(110) CoNi3 surface (No. 123), 5.2 Å thin film | vdW-DF2 | work function: 4.64 eV
(001) WCr surface (No. 74), 17.0 Å thin film | DFT-HSE06 | calculated band gap: 0.00 eV